1. Fm-3m HfO2(111) on P63/mmc K3Bi(0001): r2SCAN+rVV10 work of separation per unit area 0.238 J/m2, minimum atom–atom distance between film and substrate 3.29 Å, potential step due to the interface dipole 0.467 eV
2. orthorhombic scandium digermanide (021) with a body-centered cubic sodium(110) overlayer: r2SCAN+rVV10 work of separation per unit area 1.32 J/m2, minimum atom–atom distance between film and substrate 2.87 Å, work function difference (Na minus ScGe₂) -1.76 eV
3. emplectite BiCuS₂(001) with a cubic niobium monoxide (100) overlayer: r2SCAN+rVV10 (remark: this method failed a lab check: work of separation) work of separation per unit area 2.44 J/m2
4. α-CaF₂(111) with a cubic aluminum phosphide (111)A overlayer, lattice match 2: r2SCAN+rVV10 work of separation per unit area 1.12 J/m2, minimum atom–atom distance between film and substrate 1.89 Å, potential step due to the interface dipole 1.56 eV
5. bixbyite gadolinium oxide (110) with an orthorhombic Rb₂PtS₂(001) overlayer: r2SCAN+rVV10 work of separation per unit area 0.557 J/m2, minimum atom–atom distance between film and substrate 2.49 Å, potential step due to the interface dipole -1.41 eV
6. orthorhombic dicalcium silicide (011) with a hexagonal chromium aluminum carbide (0001) overlayer: r2SCAN+rVV10 (remark: this method failed a lab check: work of separation) work of separation per unit area 2.37 J/m2
7. monoclinic niobium pentoxide (111) with a monoclinic yttrium niobate (010) overlayer: r2SCAN+rVV10 work of separation per unit area 0.899 J/m2, minimum atom–atom distance between film and substrate 2.09 Å, potential step due to the interface dipole -0.301 eV
8. P63/mmc PtSn(10-11) on Fm-3m TiN(100): r2SCAN+rVV10 work of separation per unit area 2.10 J/m2, minimum atom–atom distance between film and substrate 2.04 Å, work function difference (PtSn minus TiN) 2.00 eV